Calculated properties

a-InGaZnO4 (cooling rate 270 K/ps), Ga atom (bonded to 4 O at 1.78 to 1.86 Å), defect-free quenched configuration #7
functional: LAK on r²SCAN geometries
remark: such values missed their lab check; a learned potential made the glass
C_Q (e²qQ/h) of ⁷¹Ga: -15.1 MHz